## InB$_{3}$N$_{4}$ in P-43m, +0.75% biaxial strain in the (001) plane
PBE results
hole mass (harmonic mean over directions): 0.966 m_e
energy relative to the unstrained cell: 1.244 meV/atom
mean in-plane stress, positive in tension: 3.480 GPa

## cristobalite-type BPO$_{4}$, at 1.5 GPa
PW91 results
remark: doubtful
hole mass (harmonic mean over directions): 3.700 m_e

## sphalerite (ZnS)
WC results
hole mass (harmonic mean over directions): 0.353 m_e
expt.: hole mass 0.59 m_e (zincblende, 300 K)

## MgZnSSe in Pmm2, +2.4% biaxial strain in the (010) plane
PBE results
hole mass (harmonic mean over directions): 0.399 m_e
energy relative to the unstrained cell: 7.944 meV/atom
mean in-plane stress, positive in tension: 2.344 GPa